First-principles data

Formula, Case, Functional, Remark, "Gibbs free energy rise ΔG (25 °C, between the two barrier-defining points of ωB97M-V) [kJ mol⁻¹]"
aqueous cleavage of the Si-N bond of Si(OPO(OH)2)(OH)2-NHSiH3 (a cluster model of nitride in phosphoric acid) by H2PO4⁻, "explicit solvation by 3 further H2O, 1 mol dm⁻³ etchant, by an associative mechanism", B3LYP-D4/C-PCM, this method missed its lab check; ωB97M-V's Si-N barriers are far below those from measured etch rates, 38.4
oxidative attack of HO2⁻ on the Si–Si bond of the Si(OH)3–SiH(SiH3)2 cluster model of Si in water, "1 M etchant, +3 explicit H2O, multi-step oxidation", B3LYP-D4/C-PCM, this method missed its lab check, 42.0
aqueous cleavage of the Si-O bond of Si(CH3)2-O in the ring Si(CH3)2O(SiH2O) (a cluster model of a low-k organosilicate) by water (helped by H3PO4), "explicit solvation by 3 further H2O, 1 mol dm⁻³ etchant, by an associative mechanism", B3LYP-D4/C-PCM, this method missed its lab check, 38.3
attack of aqueous HF2⁻ that breaks the Si–Si bond of the Si cluster model Si(OH)3-Si(OH)3, "explicit solvation by 3 further H2O, 1 mol dm⁻³ etchant, by an associative mechanism", B3LYP-D4/C-PCM, this method missed its lab check, 82.1
"Si(OH)2F-CH2SiH3 (SiC or SiCO model cluster), Si-C bond cleavage by two HF in water", "3 additional explicit water molecules, 1 M preassociated etchant, associative pathway", B3LYP-D4/C-PCM, "this method missed its lab check; B3LYP-D4 and ωB97M-V disagree, so the saddle may be misplaced", 173.7
the aqueous cleavage of the Al-N bond of Al(OH)F(H2O)-NHAl(OH)2(H2O) (a cluster model of AlN) by OH⁻, "3 further explicit waters, etchant at 1 mol/L, hydrolysis", B3LYP-D4/C-PCM, "this method missed its lab check; the metal has fewer neighbors than in many solids, so may react far more easily than its film; the metal may hold too few waters; ωB97M-V's barriers on metals are below measured ones; forms with a further bridge, which can be much lower, were left out", 52.1
NH3-assisted hydrolysis of the Si–H bond in Si(OH)3-H in aqueous solution, "explicit solvation by 3 further H2O, 1 mol dm⁻³ etchant, by an associative mechanism", B3LYP-D4/C-PCM, this method missed its lab check, 87.4
aqueous-phase hydrolysis of the Sc-N linkage by water in the ScF2(H2O)-NHSc(OH)2(H2O) cluster representing ScN, "hydrolysis in pure water, 3 additional explicit water molecules", B3LYP-D4/C-PCM, "this method missed its lab check; the metal has fewer neighbors than in many solids, so may react far more easily than its film; the metal may hold too few waters; ωB97M-V's barriers on metals are below measured ones; forms with a further bridge, which can be much lower, were left out", 49.1